Calculated properties

rVV10 run on MoWS₂Te₂ (space group Cm, #8) finished: computed smallest direct gap = 0.905 eV
SevenNet-l3i5 (machine-learned potential) run on Al₂PAs (space group P3m1, #156), V_Al⁰ (next to 3 As and 1 P), 36-atom host supercell, chemical potentials taken from the elemental phases finished: defect formation energy = 2.9 eV